crystal, symmetry, system, functional, "distance from N to its nearest atom (in the bulk, charge +1) [Å]", "Löwdin charge of N (in the bulk, charge +1) [e]"
SiC (silicon carbide), P63mc, "N_C at the C core of the vacancy-type Frank partial dislocation, 4H polytype, b = 1/4[0001], ξ along ⟨11-20⟩, faulted (0001) plane, lowest-energy core among those searched, 12.3 Å line length per defect", DFT (r2SCAN), 1.91, -0.87